Computed values

r2SCAN meta-GGA predicts that Mn3 Ni5 (space group Cmmm) has a rms displacement along one axis at 298 K (Mn) of 0.066 Å and a rms displacement along one axis at 298 K (Ni) of 0.067 Å.

r2SCAN meta-GGA gives CaCTeO5 (space group Pbca) a rms displacement along one axis at 298 K (Ca) of 0.090 Å, a rms displacement along one axis at 298 K (C) of 0.088 Å, a rms displacement along one axis at 298 K (Te) of 0.082 Å and a rms displacement along one axis at 298 K (O) of 0.106 Å.

r2SCAN meta-GGA predicts that Au1 La1 O1 Se1 (space group Cmme) has a rms displacement along one axis at 298 K (La) of 0.079 Å, a rms displacement along one axis at 298 K (Au) of 0.116 Å, a rms displacement along one axis at 298 K (O) of 0.088 Å and a rms displacement along one axis at 298 K (Se) of 0.100 Å.

r2SCAN meta-GGA predicts that Mg1 O4 Zn3 (space group Cm) has a rms displacement along one axis at 298 K (Mg) of 0.081 Å, a rms displacement along one axis at 298 K (Zn) of 0.085 Å and a rms displacement along one axis at 298 K (O) of 0.083 Å.

r2SCAN meta-GGA predicts that As1 Pd1 Sr1 (space group P6_3/mmc) has a rms displacement along one axis at 298 K (Sr) of 0.102 Å, a rms displacement along one axis at 298 K (Pd) of 0.104 Å and a rms displacement along one axis at 298 K (As) of 0.106 Å.

r2SCAN meta-GGA predicts that Ba1 Br1 F5 Pb2 (space group P4/nmm) has a rms displacement along one axis at 298 K (Ba) of 0.113 Å, a rms displacement along one axis at 298 K (Pb) of 0.107 Å, a rms displacement along one axis at 298 K (Br) of 0.155 Å and a rms displacement along one axis at 298 K (F) of 0.131 Å.

r2SCAN meta-GGA predicts that Hg1 Tm1 (space group Pm-3m) has a rms displacement along one axis at 298 K (Tm) of 0.102 Å and a rms displacement along one axis at 298 K (Hg) of 0.124 Å.

r2SCAN meta-GGA predicts that Ca2NCl (space group R-3m) has a rms displacement along one axis at 298 K (Ca) of 0.082 Å, a rms displacement along one axis at 298 K (N) of 0.085 Å and a rms displacement along one axis at 298 K (Cl) of 0.101 Å.